First-principles data

| Crystal | Symmetry | System | Functional | Remark | Result |
|---|---|---|---|---|---|
| amorphous In-Ga-O with In:Ga = 1:1 | - | Ga atom (neighbours O at 1.83, 1.94, 2.04 and 2.10 Å; nearest metal Ga at 2.71 Å; 1.73 Å from the defect) with the most spin in its sphere at an O vacancy (charge +1; the missing O was bonded to 1 In and 2 Ga; nearest metals Ga at 1.7 Å, Ga at 1.7 Å, In at 2.6 Å, In at 3.6 Å and In at 3.9 Å) | HSE06 on r2SCAN geometries | not checked against measurements; a learned potential made the glass; this method's Ga and In couplings were 30 to 70% too small in two measured radicals; the isotropic part lacks core polarization; this form is never the stable one in HSE06 | isotropic hyperfine coupling a_iso of gallium-69 1399 MHz; principal value of A(⁶⁹Ga) with the smallest magnitude 1340 MHz; ⁶⁹Ga HFC tensor principal value of intermediate magnitude 1342 MHz; ⁶⁹Ga hyperfine tensor eigenvalue of greatest magnitude 1516 MHz |
| aluminum | Fm-3m | Ti on Al's site at the 1/2⟨110⟩ edge dislocation, b = 1/2⟨110⟩, line direction ⟨112⟩, slip plane (111), defect spacing of 9.8 Å along the line | DFT-PBEsol | the same calculation in r2SCAN missed its lab check; only the best place tried, as it's hardly bound or is repelled | defect–dislocation binding energy, positive for attraction -0.01 eV |